r2SCAN+rVV10 run on one Ca atom on free-standing monolayer 1H-MoTe2 with one Mo vacancy (remark: not checked against measurements; a trap on the path costs more to leave; leaving the opening costs more) finished: activation energy for penetration of the sheet from the site where it lands = 0.69 eV
HSE06+rVV10 on r2SCAN+rVV10 geometries run on one Cs atom on suspended single-layer 1H-MoSe2 with a vacancy cluster of one Mo plus its six nearest-neighbour Se atoms (remark: not checked against measurements; the empty opening is metastable; leaving the opening costs more) finished: activation energy for penetration of the sheet from the site where it lands = 1.06 eV
r2SCAN+rVV10 run on one Sr atom on suspended single-layer 1T-PtSe2 with a closest-spaced pair of V_Se, one per face (remark: not checked against measurements; leaving the opening costs more) finished: activation energy for penetration of the sheet from the site where it lands = 1.61 eV
rev-vdW-DF2 on r2SCAN+rVV10 geometries run on one Ti atom on defect-free freestanding single-layer 1T-PtS2 (remark: not checked against measurements; may not be converged; a trap on the path costs more to leave) finished: activation energy for penetration of the sheet from the site where it lands = 0.33 eV
HSE06+rVV10 on r2SCAN+rVV10 geometries run on one Mg atom on free-standing monolayer 1T-HfSe2 with two Se vacancies, one in each face and as close as they can be (remark: not checked against measurements; the empty opening is metastable) finished: activation energy for penetration of the sheet from the site where it lands = 1.20 eV
r2SCAN+rVV10 run on single Sc atom on Se-deficient freestanding monolayer GaSe, one Se atom removed from the top surface (remark: not checked against measurements; may not be converged; a trap on the path costs more to leave; from below, a trap on the path costs more to leave; leaving the opening costs more) finished: Eb(top→bottom) through the sheet, referenced to the landing site = 0.94 eV, Eb(bottom→top) through the sheet, referenced to the landing site = 0.14 eV
RPBE-D3(0) on r2SCAN+rVV10 geometries run on one H atom on free-standing monolayer 1H-WSe2 lacking two Se atoms, one from each face and as near each other as possible (remark: r2SCAN+rVV10 missed the one such barrier measured; only between two bound sites, not for getting free; partly strain, at r2SCAN+rVV10's lattice constant) finished: barrier to cross the sheet from the site where it first adsorbs = 0.55 eV
rev-vdW-DF2 on r2SCAN+rVV10 geometries run on one Sc atom on free-standing monolayer 1H-WSe2 with two neighbouring Se vacancies in the upper face (remark: not checked against measurements) finished: Eb(top→bottom) through the sheet, referenced to the landing site = 3.27 eV, Eb(bottom→top) through the sheet, referenced to the landing site = 0.83 eV